DFT results

Compound, Method, G0W0 quasiparticle lifetime of electrons 2 eV above the Fermi level [fs], Mean free path for inelastic scattering of 2 eV electrons at the G0W0 level [nm], Mean free path for inelastic scattering of 5 eV electrons at the G0W0 level [nm], G0W0 hole lifetime at 2 eV [fs], Hole IMFP at 2 eV (G0W0) [nm]
L12 Ni3Ge, G₀W₀@r2SCAN, 7.4, 7.0, 1.86, 2.2, 0.4